Computed values

At the LDA level, Cd2Zn2SnGeO8 (Pmm2, #25) shows an excess enthalpy over a mechanical mixture of Pmma CdZnSnO4 and Pmma CdZnGeO4 of 8.275 meV/atom.